Simulation summary

When SrAg4P2 [R-3m] is calculated with PET-MAD-S 1.6 (machine-learned potential), the bulk modulus B is 64 GPa.

When Co2NiSi3P6 [C2] (+2.4% equibiaxial strain in (010)) is calculated with DFT (PBEsol), the mean atomic volume is 16.6 Å³/atom.